Calculated properties

Compound; Space group; Method; Energy of formation [eV/atom]
alpha-AuTi3; No. 221; DFT-HSE06; -0.19